Within HSEsol, CdZnP4 [C2221] is found to have a formation energy of -0.08 eV per atom.

CuPtO3 [C2/m, no. 12] was studied in r²SCAN+U, where its computed band gap equals 0.64 eV.